Calculated properties

According to DD-RSH-CAM, as a correction to r²SCAN, the (100) Cs2Pb2O3 surface (Pnma, #62) has an IP (DD-RSH-CAM, most stable surface) of 4.67 eV and a DD-RSH-CAM electron affinity of 0.06 eV. According to DD-RSH-CAM, as a correction to r²SCAN, the (110) Cs8Pb7SnO12 surface (Pm, #6) (remark: a learned potential puts a cut that couldn't be used 0.32 J/m² lower) has an IP (DD-RSH-CAM, most stable surface) of 5.20 eV and a DD-RSH-CAM electron affinity of 0.93 eV.